* h-BN (P6_3/mmc, hexagonal), magnesium–boron complex (Mg(B)–B(N)): hybrid DFT (HSE06) binding energy (positive if they attract) (B_N(0) + Mg_B(+1) → B_N–Mg_B(+1)) 5.00 eV, binding energy (positive if they attract) (B_N(0) + Mg_B(0) → B_N–Mg_B(0)) 3.34 eV, binding energy (positive if they attract) (B_N(0) + Mg_B(-1) → B_N–Mg_B(-1)) 2.28 eV